Calculated properties

| Formula | Space group | Functional | Remark | Result |
|---|---|---|---|---|
| RhSrO6I | P312, no. 149 | LDA | - | harmonic average of the effective mass of holes over crystal directions 3.340 m0 |
| HfRb2Br4I2 | C2/m, no. 12 | PBEsol | doubtful | harmonic average of the effective mass of holes over crystal directions 1.820 m0 |
| SnZnSeO6 | P312, no. 149 | r2SCAN | doubtful | harmonic average of the effective mass of holes over crystal directions 3.629 m0 |
| ordered CdS0.4Se0.2Te0.4 | R3m, no. 160 | AK13 | - | harmonic average of the effective mass of holes over crystal directions 0.475 m0 |
| B4P2AsSb | P3m1 | r2SCAN | - | harmonic average of the effective mass of holes over crystal directions 0.320 m0 |
| SnRaCl6 | R-3, no. 148 | r²SCAN+SOC | doubtful | harmonic average of the effective mass of holes over crystal directions 2.092 m0 |
| ordered Mg0.5Hg0.5Te0.25Se0.75 | Cm, no. 8 | PBEsol | doubtful | harmonic average of the effective mass of holes over crystal directions 0.182 m0 |
| Ta2ZnCaN2O4 | I-42m, no. 121 | r²SCAN+D3(BJ) | - | harmonic average of the effective mass of holes over crystal directions 0.412 m0; highest zone-center phonon frequency of the computed cell 967.4 cm-1 |
| ordered AsSeBr0.75Cl0.25 | Cm, no. 8 | TASK | - | harmonic average of the effective mass of holes over crystal directions 0.898 m0 |
| Sr2SF2 | P-3m1, no. 164 | TASK | doubtful | harmonic average of the effective mass of holes over crystal directions 1.695 m0 |
| BiAuRbCs | Ama2, no. 40 | r2SCAN | doubtful | harmonic average of the effective mass of holes over crystal directions 1.566 m0 |
| Ag2CuC3N3Se3 | Cm, no. 8 | BLYP+U+D3(BJ) | - | harmonic average of the effective mass of holes over crystal directions 0.531 m0 |
| V4I3Br5 | Cm | r²SCAN+rVV10 | not the ground state; doubtful | harmonic average of the effective mass of holes over crystal directions 4.007 m0 |
| ordered CsSn0.5Ge0.5FBr2 | Pm, no. 6 | r2SCAN | doubtful | harmonic average of the effective mass of holes over crystal directions 1.424 m0 |
| Au2In2TeSe3 | C2 | PBEsol+D3(BJ) | doubtful | harmonic average of the effective mass of holes over crystal directions 0.743 m0 |
| Al2MgSeS2Te | P1, no. 1 | mBJ | doubtful | harmonic average of the effective mass of holes over crystal directions 1.232 m0 |